crystal; system; method; remark; result
Mg/Nb co-substituted wurtzite GaN with cation-site fractions of 4.17% Mg and 2.08% Nb; cell relaxed to zero stress, single Ga45Mg2NbN48 SQS, lowest-energy polarization inversion path found with no imposed uniformity, 48 f.u.; DFT-PBEsol; not checked against measurements; switching barrier Eb 107.7 meV per formula unit
polar orthorhombic (Pca21) ZrO2 with La on 6.25% of the cation sites and Nb on 6.25% of the cation sites; stress-free, one quasi-random Zr28La2Nb2O64 cell, uniform polarization reversal with oxygen crossing the cation planes, through Pbcm; HSE06 on r2SCAN+rVV10 geometries; not checked against measurements; switching barrier Eb 146.3 meV per formula unit
cation–anion codoped Pca2₁ HfO2 (Gd on 3.12% of cation sites, F on 1.56% of anion sites); stress-free, one Hf31GdO63F SQS, homogeneous ferroelectric reversal, oxygen shifting across the cation planes via the Pbcm phase; DFT (r2SCAN); not checked against measurements; "switching barrier Eb 176.5 meV per formula unit; reaction energy of polarization switching, E_final − E_initial, without dopant rearrangement -0.1 meV per formula unit; spontaneous polarisation along c, taken as half the switched charge 68.2 μC/cm²"
germanium-doped Hf0.5Zr0.5O2 in the polar Pca2_1 phase, Ge on 6.25% of cation sites; (001)-oriented film at +2% epitaxial strain, biaxial, one Hf15Zr15Ge2O64 special quasirandom structure, uniform switching through the t-phase; HSE06 on r2SCAN+rVV10 geometries; "not checked against measurements; the path passes a structure below both polar states; the tetragonal structure is distorted"; switching barrier Eb 7.1 meV per formula unit
polar orthorhombic (Pca21) HfO2 with La on 6.25% of the cation sites, Y on 6.25% of the cation sites and compensating vacancies on 3.12% of the O sites; stress-free, one quasi-random Hf28La2Y2O62 cell, uniform polarization reversal with the polar and spacer layers swapping roles; HSE06 on r2SCAN+rVV10 geometries; not checked against measurements; switching barrier Eb 65.8 meV per formula unit
Ca/Si co-substituted wurtzite AlN with cation-site fractions of 8.33% Ca and 8.33% Si; film orientation (0001), -2% biaxial strain, single quasi-random Al40Ca4Si4N48 supercell, lowest unconstrained path located for switching 48 formula units; HSE06 on r2SCAN+rVV10 geometries; not checked against measurements; switching barrier Eb 88.2 meV per formula unit
polar orthorhombic (Pca21) HfO2 with Y on 6.25% of the cation sites and compensating vacancies on 1.56% of the O sites, with the dopants filling adjacent cation planes in turn, normal to the polar phase's b axis; Pbcm-mediated uniform switching, O displaced through the metal planes, Hf30Y2O63 supercell, no external stress; HSE06 on r2SCAN+rVV10 geometries; not checked against measurements; switching barrier Eb 196.2 meV per formula unit
cation–anion codoped Pca2₁ ZrO2 (La on 12.5% of cation sites, F on 6.25% of anion sites); zero external stress, single Zr28La4O60F4 SQS cell, concerted ferroelectric switching via tetragonal geometry; r2SCAN+rVV10; not checked against measurements; "switching barrier Eb 46.0 meV per formula unit; reaction energy of polarization switching, E_final − E_initial, without dopant rearrangement 35.6 meV per formula unit; spontaneous polarisation along c, taken as half the switched charge 42.2 μC/cm²"
B-doped wurtzite AlN with B on 25% of cation sites, filling adjacent (0001) planes one after another; no applied stress, Al36B12N48 supercell, polarity inversion in 48 f.u. via the lowest-energy unconstrained route found; DFT (LDA); not checked against measurements; switching barrier Eb 67.8 meV per formula unit
polar orthorhombic (Pca21) ZrO2 with Ba on 3.12% of the cation sites and compensating vacancies on 1.56% of the O sites; (001) film with εxx = εyy = -2% in the film plane, one Zr31BaO63 SQS supercell, homogeneous reversal via space group Pbcm, O atoms traversing the cation planes; DFT-PBEsol; not checked against measurements; "switching barrier Eb 112.0 meV per formula unit; reaction energy of polarization switching, E_final − E_initial, without dopant rearrangement -0.1 meV per formula unit; spontaneous polarisation along c, taken as half the switched charge 61.5 μC/cm²"
polar orthorhombic (Pca21) Hf0.5Zr0.5O2 with Y on 6.25% of the cation sites and compensating vacancies on 1.56% of the O sites; film orientation (111), +2% biaxial strain, single quasi-random Hf15Zr15Y2O63 supercell, lowest unconstrained path located for switching 32 formula units; DFT (r2SCAN); not checked against measurements; switching barrier Eb 18.5 meV per formula unit
polar orthorhombic (Pca21) ZrO2 with Ge on 12.5% of the cation sites, with the dopants filling adjacent cation planes in turn, normal to the polar phase's a axis; stress-free, Zr28Ge4O64 cell, uniform polarization reversal through the tetragonal structure; DFT (LDA); not checked against measurements; "switching barrier Eb 34.2 meV per formula unit; reaction energy of polarization switching, E_final − E_initial, without dopant rearrangement 3.2 meV per formula unit; spontaneous polarisation along c, taken as half the switched charge 40.5 μC/cm²"
germanium-doped Hf0.5Zr0.5O2 in the polar Pca2_1 phase, Ge on 9.38% of cation sites; zero external stress, single Zr15Hf14Ge3O64 SQS cell, concerted ferroelectric switching via tetragonal geometry; HSE06 on r2SCAN+rVV10 geometries; not checked against measurements; switching barrier Eb 18.1 meV per formula unit
polar orthorhombic (Pca21) ZrO2 with Gd on 6.25% of the cation sites and compensating vacancies on 1.56% of the O sites; film orientation (001), -3% biaxial strain, single quasi-random Zr30Gd2O63 supercell, lowest unconstrained path located for switching 32 formula units; DFT (r2SCAN); "not checked against measurements; the path passes a structure below both polar states"; switching barrier Eb 21.9 meV per formula unit
Mg/Ta co-substituted wurtzite AlN with cation-site fractions of 16.7% Mg and 8.33% Ta; film orientation (0001), +2% biaxial strain, single quasi-random Al36Mg8Ta4N48 supercell, lowest unconstrained path located for switching 48 formula units; DFT (LDA); not checked against measurements; switching barrier Eb 71.3 meV per formula unit
polar orthorhombic ZrO2 (space group Pca2_1) with 12.5% of the cations replaced by Y and 12.5% by Ta; stress-free, one Zr24Y4Ta4O64 SQS, homogeneous ferroelectric reversal, oxygen shifting across the cation planes via the Pbcm phase; HSE06 on r2SCAN+rVV10 geometries; not checked against measurements; switching barrier Eb 155.0 meV per formula unit